Simulation summary

M'-type GdTaO4(010)/trigonal CaMg2N2(0001) by r2SCAN+rVV10 => work of separation 0.779 J/m², shortest distance across 2.01 Å, interface dipole 0.792 eV